DFT results

| Crystal | Symmetry | Case | Functional | Remark | Electron affinity [eV] |
|---|---|---|---|---|---|
| Cd2ZnSe3(010) | Imm2, No. 44 | 6.3 Å film | PBEsol | - | 3.99 |
| Ba2TlPCl2 | P-6m2 | (11-20) surface, 6.7 Å film | WC | - | 2.55 |
| CsSrSbBr6 | P312 | (11-20) surface, 15.2 Å film | HSE12 | doubtful: the cells may differ in a second way, such as a distortion that only some of them made, so their differences needn't come from the stated change | 3.29 |
| RbAuS2(100) | Cmcm, No. 63 | 11.4 Å film | PBEsol | - | 3.83 |
| K2CaBr4 | - | slab cut parallel to the (100) plane, about 12 Å thick (on the ordered crystal's own axes), with Cl for the outermost Br | r2SCAN | - | 1.20 |
| MgMn2O8 | P-3m1, No. 164 | ultrathin sheet, 1 layer | r2SCAN+rVV10 | - | 6.62 |
| potassium tantalate(11-20) | R-3, No. 148 | 10.9 Å film | rev-vdW-DF2 | - | 2.16 |
| Lu2S2Te | Immm | (010) surface, 5.2 Å film | HISS | - | 2.86 |